DFT results

Calculations on the C interstitial in cubic boron arsenide (F-43m) with r2SCAN meta-GGA yield a nearest-neighbour C–B distance, charge state 0 of 1.52 Å and a nearest-neighbour C–B distance, charge state -1 of 1.50 Å.

Calculations on the C interstitial in c-boron phosphide with r2SCAN meta-GGA yield a nearest-neighbour C–B distance, charge state +1 of 1.44 Å, a nearest-neighbour C–B distance, charge state 0 of 1.44 Å and a nearest-neighbour C–B distance, charge state -1 of 1.53 Å.